DFT results

* amorphous InGaZnO_x (In/Ga/Zn molar ratio 5/1/6), O atom (bonded to 1 In and 3 Zn; to 2 In and 2 Zn without the defect; 2.39 Å from the defect) at an O vacancy (charge +2; the missing O was bonded to 4 Zn; nearest metals Zn at 2.0 Å, Zn at 2.1 Å, Zn at 2.1 Å, Zn at 2.3 Å and Ga at 3.3 Å): DFT-r2SCAN (remark: not checked against measurements; a learned potential made the glass; without the cell's charged background, about 0.2 eV higher per unit of positive charge; with the core hole its sign may differ) O 1s BE shift (initial state only) vs. mean O BE of the defect-free film 0.36 eV, ΔE$_{B}$(O 1s, initial state) with respect to the same site in the defect-free cell 0.49 eV
* tetragonal STO [I4/mcm], $\mathrm{Co_{Ti}}$, net spin moment: 2 μB for charge +1, 1 μB for charge 0: DFT-r2SCAN (remark: the same atoms are lower as another defect; the spin is unsure; depends on the cell's size; may include a distortion of the host itself; such values missed their lab check) accepting-mode phonon energy ħΩ for charge state +1, along the +1/0 configuration coordinate 31 meV, ΔE$_{rel}$ at q = 0, initial geometry q = +1 0.80 eV, Huang–Rhys factor in charge state 0, starting from the geometry of charge state +1 19, accepting-mode phonon energy ħΩ for charge state 0, along the +1/0 configuration coordinate 31 meV, emission FWHM at 0 K for electron capture in charge state +1 0.49 eV
* MgO [Fm-3m], Ga on Mg's site, charge 0, spin 1/2, about Oh symmetry, nucleus: Mg with 6 O at 2.10 Å, 5.95 Å from the atom with the most spin, mean of 12 alike: r2SCAN on HSE06 geometries (remark: this charge is never the stable one; the isotropic part lacks core polarization) isotropic hyperfine constant a(²⁵Mg) -1.16 MHz, anisotropic ²⁵Mg hyperfine coupling constant b (A∥ = a + 2b) -0.02 MHz
* rhombohedral bismuth(III) telluride, $\mathrm{Ru_{i}}$: r2SCAN+rVV10 with HSE06 band edges (remark: a lower state may be missing; a charge may not be stable; such peaks were too low in GaN; this method missed its lab check on levels) PL peak position for radiative hole capture by the +1 charge state 0.46 eV